Calculated properties

Q: What does r2SCAN+rVV10 give for EtNH2 adsorbed on bare monoclinic HfO2(-111) (molecular adsorbate, areal density 0.76 nm⁻²)?
A: The shortest bond from adsorbate N to surface Hf is 2.34 angstrom, the minimum H-bond length, adsorbate N-H···O (H···acceptor distance) is 1.90 angstrom, the largest change in d(N–H) from the free to the adsorbed molecule is 0.024 angstrom and the largest change in d(C–N) from the free to the adsorbed molecule is 0.015 angstrom.